Relaxed structures from a DFT study of these cases:
- C on Ga's site with added H near the interface of Si3N4 on the polar faces of GaN
- C on Ga's site near the interface of Si3N4 on the polar faces of GaN

They can include metastable forms and reference structures, such as a clean host or a free molecule. Learned potentials proposed many of the starting structures, and made any amorphous part.

A periodic cell (CGa74H22N146Si50, charge +2), relaxed in r2SCAN:
293
Lattice="11.4786 0 0 -0.4415 11.4701 0 -0.2932 -0.2245 23.9293" pbc="T T T"
H 7.275 10.278 0.031
N 10.165 1.226 0.45
N 0.037 6.625 0.544
N 9.187 4.4 0.69
N 7.002 1.957 0.816
N 3.848 2.706 0.847
N 0.768 3.562 0.841
N 6.14 4.973 0.774
N 2.178 8.849 0.84
N 10.546 9.628 0.795
N 4.31 11.084 0.786
N 1.695 0.424 0.851
N 3.069 5.767 0.882
N 8.313 7.348 0.939
N 5.277 8.07 0.91
N 7.429 10.392 1.022
Ga 8.747 2.492 1.256
Ga 9.241 10.965 1.325
Ga 0.411 1.671 1.357
Ga 5.7 3.164 1.416
Ga 10.955 4.867 1.421
Ga 4.765 6.253 1.425
Ga 1.792 7.02 1.363
Ga 10.144 7.831 1.353
Ga 0.851 10.173 1.389
Ga 6.539 0.261 1.45
Ga 3.382 0.893 1.46
Ga 2.591 4.074 1.468
Ga 7.853 5.552 1.469
Ga 3.928 9.33 1.498
Ga 7.01 8.605 1.573
N 0.366 1.72 3.345
N 8.809 2.49 3.286
N 10.977 4.812 3.349
N 10.119 7.829 3.325
N 9.231 10.92 3.315
N 6.547 0.179 3.415
N 3.485 0.931 3.417
N 5.668 3.248 3.385
N 2.584 3.982 3.414
N 7.89 5.536 3.395
N 4.835 6.302 3.403
N 1.708 7.073 3.36
N 3.925 9.348 3.425
N 0.825 10.105 3.371
N 7.018 8.598 3.483
Ga 1.693 0.43 3.988
Ga 10.103 1.219 3.997
Ga 7.026 1.98 3.961
Ga 3.915 2.716 4.031
Ga 0.817 3.486 3.99
Ga 9.22 4.252 3.99
Ga 6.122 5.014 4.033
Ga 3.042 5.786 3.973
Ga -0.035 6.58 4.011
Ga 8.364 7.318 4.023
Ga 2.135 8.847 4.019
Ga 10.543 9.629 3.977
Ga 7.469 10.411 4.018
Ga 5.245 8.069 4.068
Ga 4.356 11.142 4.059
N 7.023 1.966 5.947
N 3.051 5.773 5.947
N 1.699 0.421 5.978
N 10.105 1.193 5.978
N 3.923 2.715 5.992
N 0.831 3.471 5.954
N 9.223 4.255 5.959
N 6.15 5.014 5.991
N -0.04 6.546 5.971
N 8.363 7.325 5.981
N 5.252 8.078 6.017
N 2.145 8.855 5.98
N 10.539 9.616 5.955
N 7.468 10.39 5.989
N 4.356 11.139 6.013
Ga 6.569 0.192 6.599
Ga 3.455 0.94 6.624
Ga 0.394 1.697 6.623
Ga 8.777 2.466 6.592
Ga 5.691 3.224 6.596
Ga 2.596 3.993 6.591
Ga 11.003 4.742 6.57
Ga 7.911 5.546 6.593
Ga 4.807 6.275 6.595
Ga 1.749 7.056 6.567
Ga 10.131 7.838 6.582
Ga 7.028 8.602 6.595
Ga 3.91 9.352 6.61
Ga 0.816 10.117 6.626
Ga 9.231 10.881 6.62
N 11.024 4.718 8.527
N 1.773 7.049 8.514
N 6.552 0.181 8.575
N 3.44 0.931 8.594
N 0.399 1.674 8.61
N 8.78 2.468 8.563
N 5.689 3.228 8.561
N 2.598 3.98 8.562
N 7.929 5.593 8.582
N 4.824 6.263 8.55
N 10.167 7.823 8.56
N 7.04 8.601 8.582
N 3.906 9.331 8.562
N 0.795 10.085 8.637
N 9.232 10.853 8.615
Ga 9.242 4.272 9.123
Ga 0.023 6.508 9.055
Ga 5.248 8.056 9.125
Ga 10.103 1.184 9.203
Ga 7.005 1.966 9.189
Ga 3.917 2.715 9.216
Ga 0.865 3.45 9.233
Ga 6.162 5.006 9.164
Ga 3.057 5.755 9.18
Ga 8.417 7.386 9.156
Ga 2.148 8.817 9.212
Ga 7.442 10.4 9.199
Ga 4.322 11.119 9.175
Ga 1.701 0.384 9.289
Ga 10.524 9.571 9.282
N 0.139 6.422 10.974
N 9.236 4.343 11.059
N 6.224 5.012 11.125
N 3.077 5.742 11.131
N 5.268 8.026 11.069
N 4.261 11.071 11.118
N 10.069 1.188 11.16
N 7.005 1.969 11.164
N 3.921 2.712 11.178
N 2.145 8.782 11.18
N 7.389 10.428 11.179
N 1.661 0.307 11.281
N 0.866 3.431 11.252
H 10.917 7.082 11.277
N 8.641 7.625 11.256
N 10.337 9.393 11.486
Ga 6.428 0.195 11.729
Ga 8.779 2.556 11.701
Ga 11.015 4.747 11.663
Ga 7.953 5.631 11.745
Ga 4.841 6.229 11.711
Ga 6.931 8.673 11.734
Ga 3.932 9.267 11.742
Ga 5.686 3.221 11.787
Ga 1.785 6.985 11.804
Ga 3.456 0.917 11.878
Ga 0.362 1.638 11.888
Ga 2.636 4 11.924
C 9.653 8.28 12.005
Ga 9.016 11.043 11.964
Ga 0.957 10.006 12.096
N 9.86 7.884 13.329
H 3.63 1.073 13.447
H 0.198 1.463 13.421
N 8.964 2.967 13.546
N 6.084 0.044 13.562
N 10.763 5.267 13.552
N 8.061 5.778 13.649
N 5 6.103 13.606
N 6.915 8.284 13.576
N 1.385 7.156 13.69
N 4.031 8.688 13.738
N 2.94 4.289 13.787
N 5.568 3.146 13.876
N 9.014 -0.004 13.952
H -0.034 4.635 14.039
N 1.536 9.802 13.983
H 6.535 3.403 14.109
Si 9.146 4.584 14.091
Si 8.294 7.416 14.12
H 4.24 9.625 14.123
Si -0.225 6.891 14.169
Si 5.44 7.611 14.209
H 0.419 2.691 14.411
Si 4.537 4.653 14.367
Si 2.373 8.34 14.498
H 9.315 10.984 14.524
Si 5.599 1.364 14.616
Si 6.938 11.21 14.635
Si 8.835 1.745 14.729
N 0.52 3.449 15.091
N 7.261 1.405 15.293
Si 2.155 3.919 15.251
Si 0.882 10.619 15.269
N 1.508 0.824 15.506
N 9.194 4.341 15.745
N 10.656 10.658 15.672
N 3.347 2.755 15.839
N 8.474 7.923 15.777
N 4.645 0.48 15.908
N 10.101 1.854 15.906
N -0.431 6.867 15.911
N 5.684 7.66 15.905
N 6.563 10.192 15.916
N 4.689 4.847 16.088
Si 10.613 3.477 16.163
N 2.793 8.046 16.163
Si -0.11 0.817 16.294
Si 3.007 1.196 16.285
H 9.03 5.118 16.373
N 1.932 5.286 16.357
Si 7.024 8.616 16.428
Si 9.783 7.625 16.867
Si 4.365 7.933 16.911
N 1.275 10.033 16.892
Si 5.252 10.88 16.933
Si 4.515 3.358 16.989
H 6.423 2.103 17.086
Si 0.481 5.793 17.104
Si 3.416 5.407 17.199
Si -0.377 10.211 17.304
N 4.231 9.585 17.521
N 11.075 4.245 17.583
Si 2.496 9.177 17.613
N 5.673 2.379 17.723
H 6.799 6.047 17.814
N 2.579 1.364 17.927
N 10.271 8.934 17.922
N -0.15 0.328 18.002
N 9.382 6.449 18.033
N 4.041 6.706 18.096
N 7.09 8.777 18.134
N 6.837 0.132 18.166
N 3.456 4.014 18.188
H 2.062 0.611 18.356
N 0.587 6.784 18.532
H 8.715 2.162 18.723
Si 7.917 5.997 18.771
Si 2.658 2.737 18.945
Si 7.363 10.375 18.877
Si 10.062 3.902 19.04
N 9.656 2.223 19.102
Si 5.893 1.286 19.158
N 8.354 4.438 19.319
Si 10.556 6.529 19.333
N 2.096 8.857 19.331
Si 10.358 0.698 19.426
N 8.969 10.688 19.494
Si 10.091 9.306 19.642
Si 6.497 8.129 19.712
Si 4.265 6.279 19.825
N 4.968 -0.065 19.947
Si 1.587 7.275 19.924
N 1.285 3.03 19.968
N 10.932 5.002 20.046
N 3.818 2.301 20.111
N 5.415 4.906 20.159
N 2.543 5.865 20.25
N 7.494 6.861 20.225
N 9.883 7.771 20.289
N 4.888 7.927 20.259
N 6.636 9.756 20.308
N 6.404 2.483 20.364
Si 7.114 4.051 20.433
N 2.136 0.323 20.506
Si 1.117 4.661 20.609
N -0.041 9.894 20.585
Si 1.709 10.068 20.589
Si 3.77 0.74 20.8
Si 4.895 3.371 20.76
Si 4.773 9.736 20.804
N 10.983 0.936 21.136
Si 1.125 1.6 21.062
H -0.4 10.708 21.102
N 0.688 7.37 21.541
Si 8.69 7.368 21.461
H 0.145 8.232 21.506
N 3.131 9.877 21.675
Si 7.255 10.094 21.914
N 8.36 0.284 22.149
N 7.363 4.309 22.171
N 0.766 4.83 22.316
N 8.203 8.744 22.309
N 4.518 3.635 22.419
N 9.545 6.027 22.357
N 5.526 10.142 22.4
H 7.559 0.823 22.501
N 4.078 0.936 22.475
Si 9.8 1.256 22.506
N 1.677 2.301 22.541
N 10.121 3.032 22.523
H 5.492 6.118 22.576
Si -0.168 6.239 22.644
Si 8.969 4.395 22.839
Si 0.382 3.353 23.046
Si 5.788 4.721 22.953
Si 4.05 10.823 22.963
Si 3.432 2.402 23.054
H 1.944 8.627 23.747
H 10.182 9.389 23.703
H 5.025 7.898 23.819
H 7.964 7.271 23.857

A periodic cell (CGa74H22N146Si50, charge +2), relaxed in r2SCAN:
293
Lattice="11.4786 0 0 -0.4415 11.4701 0 -0.2932 -0.2245 23.9293" pbc="T T T"
H 7.227 10.31 0.024
N 10.153 1.231 0.449
N 0.027 6.627 0.543
N 9.179 4.403 0.688
N 6.986 1.965 0.818
N 3.834 2.711 0.848
N 0.758 3.564 0.841
N 6.125 4.98 0.773
N 2.159 8.856 0.843
N 10.531 9.635 0.793
N 4.299 11.086 0.786
N 1.678 0.431 0.858
N 3.05 5.772 0.884
N 8.296 7.352 0.93
N 5.252 8.075 0.907
N 7.408 10.402 1.014
Ga 8.733 2.498 1.253
Ga 10.127 7.836 1.345
Ga 9.222 10.972 1.316
Ga 0.395 1.679 1.364
Ga 5.684 3.172 1.417
Ga 10.944 4.871 1.419
Ga 4.745 6.258 1.425
Ga 1.776 7.028 1.367
Ga 0.833 10.181 1.393
Ga 6.521 0.27 1.456
Ga 3.368 0.898 1.459
Ga 2.575 4.08 1.475
Ga 7.84 5.555 1.462
Ga 3.907 9.336 1.504
Ga 6.988 8.612 1.556
N 8.786 2.503 3.285
N 10.954 4.826 3.347
N 10.093 7.841 3.317
N 9.204 10.935 3.306
N 6.52 0.192 3.416
N 3.461 0.946 3.419
N 0.344 1.739 3.352
N 5.64 3.258 3.384
N 2.555 4 3.426
N 7.863 5.54 3.388
N 4.801 6.314 3.406
N 1.681 7.09 3.362
N 3.894 9.36 3.431
N 0.804 10.12 3.376
N 6.987 8.609 3.467
Ga 1.668 0.448 3.99
Ga 10.078 1.233 3.993
Ga 7.002 1.994 3.958
Ga 3.887 2.732 4.033
Ga 0.786 3.507 4.006
Ga 9.2 4.264 3.991
Ga 6.091 5.026 4.027
Ga 3.007 5.807 3.989
Ga -0.061 6.594 4.008
Ga 8.332 7.327 4.003
Ga 2.106 8.857 4.032
Ga 10.516 9.645 3.966
Ga 7.442 10.42 4.007
Ga 5.218 8.081 4.066
Ga 4.329 11.155 4.06
N 6.994 1.982 5.943
N 10.509 9.641 5.939
N 1.667 0.451 5.984
N 10.077 1.214 5.972
N 3.882 2.742 5.996
N 0.785 3.508 5.979
N 9.199 4.271 5.963
N 6.099 5.03 5.981
N 2.992 5.811 5.973
N -0.079 6.571 5.965
N 8.315 7.33 5.951
N 5.214 8.092 6.016
N 2.107 8.87 6.002
N 7.434 10.401 5.976
N 4.322 11.157 6.015
Ga 10.077 7.858 6.541
Ga 6.541 0.204 6.591
Ga 3.427 0.964 6.623
Ga 0.359 1.728 6.629
Ga 8.749 2.482 6.588
Ga 5.659 3.238 6.588
Ga 2.556 4.023 6.601
Ga 10.963 4.792 6.607
Ga 7.866 5.551 6.573
Ga 4.76 6.292 6.598
Ga 1.678 7.084 6.617
Ga 6.997 8.61 6.583
Ga 3.878 9.369 6.612
Ga 0.781 10.146 6.622
Ga 9.196 10.902 6.601
N 7.866 5.568 8.539
N 10.068 7.871 8.478
N 6.527 0.188 8.567
N 3.419 0.966 8.598
N 0.366 1.728 8.626
N 8.752 2.472 8.558
N 5.655 3.235 8.551
N 2.55 4.025 8.572
N 10.971 4.813 8.593
N 4.752 6.279 8.558
N 1.652 7.101 8.603
N 7.005 8.597 8.561
N 3.877 9.352 8.569
N 0.76 10.136 8.641
N 9.192 10.882 8.585
Ga 9.183 4.276 9.126
Ga 8.361 7.339 9.14
Ga 5.224 8.064 9.116
Ga 10.074 1.192 9.205
Ga 6.977 1.973 9.183
Ga 3.881 2.764 9.201
Ga 0.811 3.52 9.249
Ga 6.104 5.017 9.152
Ga 2.972 5.807 9.203
Ga -0.136 6.638 9.171
Ga 2.118 8.881 9.224
Ga 10.473 9.586 9.213
Ga 7.413 10.393 9.177
Ga 4.301 11.144 9.171
Ga 1.677 0.438 9.276
N 9.179 4.296 11.055
N 6.144 5.018 11.112
N 8.605 7.38 11.146
N 5.312 8.005 11.056
N 4.253 11.101 11.122
N 10.07 1.134 11.166
N 6.984 1.959 11.159
N 3.896 2.828 11.165
N 2.912 5.863 11.157
N -0.365 6.856 11.171
N 2.191 8.879 11.205
N 7.375 10.38 11.152
N 1.714 0.467 11.289
N 0.785 3.571 11.255
N 10.201 9.241 11.289
Ga 6.45 0.169 11.724
Ga 8.773 2.513 11.703
Ga 10.896 4.904 11.655
Ga 7.89 5.585 11.731
Ga 4.757 6.247 11.709
C 9.951 7.747 11.738
Ga 7.054 8.568 11.688
Ga 4.048 9.252 11.739
H -0.354 9.395 11.693
Ga 5.683 3.243 11.784
Ga 1.586 7.144 11.817
Ga 3.537 1.07 11.856
Ga 0.317 1.734 11.891
Ga 2.567 4.096 11.941
Ga 9.019 10.937 11.932
Ga 1.513 10.319 12.233
N 9.953 7.74 13.249
H 3.67 1.113 13.435
H 0.215 1.519 13.42
N 8.971 2.93 13.542
N 6.974 8.259 13.549
N 6.101 0.021 13.556
N 10.793 5.195 13.576
N 8.077 5.749 13.64
N 5.007 6.085 13.594
N 1.392 7.179 13.721
N 4.097 8.658 13.735
N 2.949 4.278 13.798
N 9.036 -0.047 13.936
N 5.588 3.131 13.875
H -0.012 4.532 14.004
N 1.712 9.847 14.044
H 6.556 3.396 14.098
Si 9.15 4.549 14.091
Si 8.385 7.41 14.06
H 4.303 9.591 14.129
Si -0.223 6.836 14.171
Si 5.511 7.579 14.194
H 0.46 2.657 14.447
Si 4.554 4.638 14.367
Si 2.449 8.299 14.514
H 9.332 10.937 14.503
Si 5.635 1.347 14.615
Si 6.961 11.175 14.621
Si 8.862 1.707 14.72
N 0.554 3.407 15.134
N 7.29 1.37 15.286
Si 2.179 3.906 15.27
Si 0.95 10.611 15.31
N 1.55 0.814 15.511
N 9.204 4.3 15.748
N 8.532 7.922 15.742
N 10.719 10.626 15.667
N 3.384 2.748 15.843
N 4.677 0.467 15.909
N 10.125 1.819 15.899
N -0.407 6.827 15.921
N 5.737 7.633 15.895
N 6.592 10.168 15.909
N 4.712 4.842 16.088
Si 10.628 3.448 16.173
N 2.846 8.015 16.173
Si -0.079 0.793 16.289
Si 3.047 1.19 16.293
H 9.037 5.083 16.368
N 1.954 5.27 16.373
Si 7.077 8.594 16.41
Si 9.81 7.602 16.857
Si 4.423 7.91 16.91
N 1.322 10.007 16.915
Si 5.289 10.861 16.928
Si 4.548 3.354 16.993
H 6.451 2.089 17.087
Si 0.496 5.77 17.112
Si 3.441 5.4 17.203
Si -0.339 10.186 17.309
N 4.275 9.562 17.522
N 11.084 4.226 17.591
Si 2.546 9.146 17.628
N 5.704 2.37 17.724
H 6.816 6.027 17.812
N 2.607 1.356 17.93
N 10.299 8.913 17.918
N -0.124 0.306 17.997
N 9.396 6.436 18.033
N 4.081 6.693 18.102
N 7.123 8.759 18.124
N 6.861 0.118 18.164
N 3.487 4.005 18.192
H 2.088 0.602 18.355
N 0.604 6.767 18.54
H 8.734 2.142 18.706
Si 7.933 5.982 18.769
Si 2.679 2.732 18.947
Si 7.387 10.358 18.871
Si 10.075 3.887 19.043
N 9.672 2.205 19.094
Si 5.917 1.273 19.159
N 8.368 4.424 19.324
Si 10.569 6.515 19.333
N 2.126 8.837 19.339
Si 10.378 0.682 19.42
N 8.991 10.672 19.487
Si 10.111 9.289 19.635
Si 6.516 8.117 19.705
Si 4.286 6.268 19.831
N 4.985 -0.073 19.947
Si 1.603 7.26 19.931
N 1.302 3.021 19.966
N 3.831 2.292 20.115
N 10.944 4.989 20.05
N 5.431 4.893 20.166
N 7.508 6.848 20.223
N 2.563 5.854 20.253
N 9.897 7.759 20.289
N 4.908 7.918 20.262
N 6.652 9.745 20.301
N 6.418 2.471 20.369
Si 7.124 4.043 20.435
N 2.151 0.313 20.506
Si 1.129 4.65 20.611
N -0.02 9.882 20.575
Si 1.728 10.057 20.587
Si 3.785 0.732 20.8
Si 4.909 3.359 20.766
Si 4.79 9.727 20.803
N 10.995 0.927 21.133
Si 1.136 1.59 21.06
H -0.382 10.693 21.096
N 0.701 7.36 21.544
Si 8.701 7.358 21.458
H 0.16 8.224 21.506
N 3.147 9.87 21.675
Si 7.27 10.083 21.91
N 8.371 0.275 22.139
N 7.364 4.306 22.175
N 0.774 4.824 22.318
N 8.215 8.733 22.306
N 4.52 3.63 22.42
N 9.551 6.018 22.353
N 5.54 10.14 22.399
H 7.564 0.818 22.47
N 4.084 0.933 22.477
Si 9.805 1.253 22.501
N 1.679 2.294 22.542
N 10.122 3.028 22.519
H 5.49 6.119 22.57
Si -0.163 6.232 22.644
Si 8.97 4.391 22.838
Si 0.383 3.347 23.045
Si 5.786 4.721 22.951
Si 4.059 10.82 22.962
Si 3.431 2.399 23.054
H 10.172 9.396 23.701
H 7.949 7.276 23.847
H 4.99 7.901 23.816
H 1.926 8.634 23.75

A periodic cell (CGa74H22N146Si50, charge +2), relaxed in r2SCAN:
293
Lattice="11.4786 0 0 -0.4415 11.4701 0 -0.2932 -0.2245 23.9293" pbc="T T T"
H 7.22 10.309 0.025
N 10.151 1.235 0.451
N 0.024 6.63 0.549
N 9.178 4.407 0.692
N 6.984 1.968 0.813
N 3.831 2.715 0.848
N 0.755 3.567 0.844
N 6.122 4.982 0.774
N 2.149 8.858 0.844
N 10.523 9.636 0.795
N 4.296 11.09 0.782
N 1.67 0.434 0.859
N 3.04 5.774 0.883
N 8.29 7.354 0.934
N 5.247 8.079 0.903
N 7.403 10.404 1.014
Ga 8.729 2.5 1.253
Ga 10.121 7.838 1.35
Ga 9.217 10.975 1.317
Ga 0.388 1.683 1.369
Ga 5.68 3.172 1.414
Ga 10.943 4.875 1.424
Ga 4.737 6.261 1.417
Ga 1.769 7.03 1.374
Ga 0.824 10.184 1.396
Ga 6.517 0.275 1.453
Ga 3.361 0.901 1.456
Ga 2.57 4.082 1.477
Ga 7.836 5.557 1.466
Ga 3.899 9.341 1.495
Ga 6.983 8.615 1.558
N 8.778 2.501 3.286
N 10.081 7.842 3.323
N 9.198 10.936 3.307
N 6.51 0.195 3.412
N 3.448 0.944 3.416
N 0.333 1.742 3.358
N 5.629 3.253 3.379
N 2.543 3.999 3.428
N 10.947 4.83 3.352
N 7.853 5.54 3.393
N 4.787 6.313 3.394
N 1.667 7.089 3.368
N 3.88 9.365 3.421
N 0.789 10.121 3.379
N 6.976 8.611 3.47
Ga 1.656 0.448 3.993
Ga 10.069 1.231 4.001
Ga 6.992 1.995 3.96
Ga 3.875 2.729 4.032
Ga 0.775 3.509 4.014
Ga 9.195 4.261 3.989
Ga 6.072 5.023 4.014
Ga 2.995 5.806 3.989
Ga -0.076 6.598 4.021
Ga 8.322 7.329 4.01
Ga 5.198 8.081 4.049
Ga 2.094 8.86 4.03
Ga 10.504 9.643 3.975
Ga 7.435 10.428 4.003
Ga 4.32 11.157 4.056
N 6.982 1.984 5.945
N 1.648 0.448 5.986
N 10.065 1.208 5.983
N 3.862 2.734 5.992
N 0.767 3.513 5.991
N 9.198 4.264 5.958
N 6.067 5.019 5.962
N 2.975 5.806 5.972
N -0.101 6.58 5.984
N 8.295 7.329 5.964
N 5.181 8.09 5.991
N 2.09 8.87 5.996
N 10.493 9.633 5.953
N 7.428 10.414 5.968
N 4.312 11.158 6.01
Ga 7.838 5.524 6.536
Ga 6.955 8.627 6.546
Ga 6.53 0.206 6.595
Ga 3.409 0.956 6.625
Ga 0.346 1.728 6.639
Ga 8.738 2.48 6.596
Ga 5.635 3.229 6.587
Ga 2.542 4.017 6.605
Ga 10.949 4.801 6.622
Ga 4.745 6.293 6.589
Ga 1.669 7.085 6.614
Ga 10.054 7.863 6.575
Ga 3.859 9.371 6.605
Ga 0.766 10.143 6.629
Ga 9.188 10.897 6.62
N 5.619 3.21 8.549
N 7.816 5.512 8.477
N 10.01 7.87 8.55
N 6.929 8.632 8.497
N 6.521 0.188 8.57
N 3.394 0.947 8.595
N 0.349 1.733 8.633
N 8.744 2.478 8.567
N 2.535 4.013 8.575
N 10.961 4.844 8.633
N 4.738 6.278 8.55
N 1.649 7.097 8.599
N 3.849 9.361 8.554
N 0.75 10.123 8.638
N 9.2 10.869 8.619
Ga 8.217 7.31 9.014
Ga 9.163 4.291 9.129
Ga 6.066 4.988 9.143
Ga 5.177 8.076 9.118
Ga 10.06 1.194 9.22
Ga 6.963 1.972 9.186
Ga 3.85 2.733 9.215
Ga 2.967 5.791 9.193
Ga -0.13 6.677 9.178
Ga 2.11 8.874 9.233
Ga 7.409 10.386 9.179
Ga 4.29 11.142 9.173
Ga 1.654 0.428 9.289
Ga 0.797 3.524 9.262
Ga 10.492 9.584 9.28
N 8.092 7.269 10.925
N 9.178 4.346 11.063
N 6.067 4.944 11.108
N 2.944 5.802 11.148
N 5.192 8.033 11.06
N 4.263 11.105 11.118
N 10.052 1.154 11.18
N 6.982 1.964 11.161
N 3.837 2.741 11.178
H 9.037 7.485 11.199
N 2.163 8.858 11.201
N 7.415 10.376 11.161
N 1.649 0.403 11.291
N 0.771 3.589 11.265
N -0.239 7.003 11.285
N 10.515 9.342 11.476
Ga 6.46 0.168 11.72
Ga 8.766 2.54 11.707
Ga 10.899 4.934 11.688
Ga 7.782 5.545 11.717
Ga 4.76 6.245 11.707
Ga 6.919 8.594 11.663
Ga 5.616 3.182 11.778
Ga 3.954 9.305 11.762
Ga 3.456 0.959 11.881
Ga 0.311 1.728 11.886
Ga 2.573 4.05 11.949
Ga 1.749 7.107 11.859
C 10.602 8.059 12.016
Ga 9.059 10.949 11.979
Ga 1.055 10.122 12.112
N 10.174 7.827 13.332
H 0.204 1.55 13.422
H 3.659 1.074 13.45
N 8.958 2.977 13.549
N 7.015 8.312 13.543
N 6.116 0.028 13.556
N 10.848 5.198 13.601
N 8.196 5.849 13.586
N 5.054 6.106 13.594
N 2.969 4.295 13.802
N 1.5 7.117 13.756
N 4.111 8.697 13.75
N 5.582 3.129 13.864
N 9.05 -0.016 13.952
H 0.026 4.502 14.013
Si 8.454 7.497 14.043
N 1.607 9.8 13.99
H 6.563 3.37 14.057
Si 9.186 4.594 14.091
H 4.326 9.632 14.136
Si -0.097 6.788 14.25
Si 5.542 7.612 14.194
Si 4.576 4.656 14.362
H 0.485 2.652 14.467
Si 2.461 8.338 14.518
H 9.345 10.977 14.533
Si 5.628 1.35 14.611
Si 6.973 11.196 14.624
Si 8.86 1.742 14.725
N 0.578 3.41 15.148
N 7.289 1.393 15.284
Si 2.205 3.911 15.277
Si 0.937 10.607 15.279
N 1.553 0.813 15.502
N 9.23 4.343 15.748
N 8.579 7.958 15.735
N 10.71 10.644 15.677
N 3.399 2.745 15.844
N 4.685 0.465 15.911
N 10.13 1.843 15.9
N 5.765 7.652 15.896
N 6.615 10.187 15.915
N -0.358 6.82 15.964
N 4.732 4.844 16.084
Si 10.642 3.465 16.178
N 2.864 8.039 16.18
Si -0.071 0.809 16.288
Si 3.049 1.187 16.289
H 9.074 5.121 16.378
N 1.977 5.272 16.387
Si 7.106 8.614 16.41
Si 9.845 7.617 16.869
Si 4.443 7.928 16.913
N 1.334 10.025 16.901
Si 5.305 10.873 16.933
Si 4.563 3.353 16.99
H 6.465 2.09 17.084
Si 3.471 5.407 17.206
Si 0.527 5.76 17.15
Si -0.321 10.207 17.312
N 4.295 9.575 17.533
N -0.381 4.227 17.605
Si 2.558 9.165 17.621
N 5.72 2.373 17.724
H 6.833 6.039 17.809
N 2.612 1.366 17.927
N 10.332 8.924 17.928
N -0.112 0.326 18
N 9.412 6.451 18.036
N 4.107 6.701 18.1
N 7.149 8.77 18.124
N 6.88 0.129 18.169
N 3.509 4.011 18.192
H 2.094 0.615 18.358
N 0.622 6.766 18.565
H 8.736 2.151 18.721
Si 7.948 5.994 18.77
Si 2.692 2.741 18.944
Si 7.405 10.369 18.874
N 9.676 2.213 19.103
Si 10.083 3.892 19.055
Si 5.931 1.282 19.161
N 8.379 4.436 19.326
Si 10.581 6.521 19.346
N 2.135 8.85 19.337
Si 10.389 0.692 19.424
N 9.009 10.679 19.49
Si 10.13 9.299 19.642
Si 6.53 8.128 19.705
Si 4.303 6.279 19.833
N 4.997 -0.063 19.947
Si 1.62 7.272 19.944
N 1.317 3.033 19.968
N 3.844 2.3 20.112
N 10.951 4.994 20.061
N 5.444 4.903 20.169
N 7.52 6.858 20.222
N 2.582 5.866 20.262
N 9.909 7.769 20.296
N 4.922 7.929 20.262
N 6.665 9.755 20.301
N 6.43 2.482 20.371
Si 7.133 4.056 20.437
N 2.161 0.324 20.504
Si 1.142 4.659 20.618
N -0.007 9.89 20.587
Si 1.74 10.069 20.586
Si 3.796 0.742 20.798
Si 4.919 3.367 20.766
Si 4.802 9.737 20.801
N 11.006 0.937 21.137
Si 1.146 1.6 21.06
H -0.369 10.701 21.108
Si 8.71 7.367 21.462
H 0.175 8.235 21.518
N 0.713 7.369 21.556
N 3.157 9.879 21.673
Si 7.278 10.092 21.912
N 8.378 0.284 22.136
N 7.37 4.316 22.177
N 0.781 4.83 22.324
N 8.222 8.742 22.309
N 4.525 3.638 22.419
N 9.557 6.026 22.357
N 5.548 10.15 22.398
H 7.571 0.825 22.471
N 4.091 0.942 22.475
Si 9.81 1.261 22.503
N 1.684 2.302 22.544
N 10.126 3.036 22.522
H 5.495 6.126 22.574
Si -0.157 6.239 22.65
Si 8.973 4.399 22.843
Si 0.386 3.353 23.048
Si 5.79 4.728 22.952
Si 4.064 10.827 22.959
Si 3.435 2.406 23.053
H 10.161 9.394 23.703
H 4.989 7.906 23.812
H 1.91 8.632 23.751
H 7.944 7.276 23.85
